First-principles data

| Formula | Space group | Case | Theory | Result |
|---|---|---|---|---|
| HfTi2VO8 | - | (001) surface slab, thickness ≈ 10 Å, indices referred to the ordered cell | r2SCAN meta-GGA | electronic DOS in a window of about ±0.2 eV centered on the Fermi energy 0.118 states/eV per atom; spin polarization P close to the Fermi level 94.54 %; highest spin moment of any atom 0.943 μB |
| Cu3Au-type TiIr3 | - | - | r2SCAN meta-GGA | ΔEf -0.8 eV atom⁻¹ |
| ScAsS | P4/nmm | (100) surface, 10.9 Å film | r²SCAN+D3(BJ)-ATM | VBM depth below vacuum 5.1 eV |
| Hf5Ru4Zn(110) | P4/mmm, No. 123 | 9.1 Å slab | r2SCAN meta-GGA | surface energy 2.3 J/m^2 |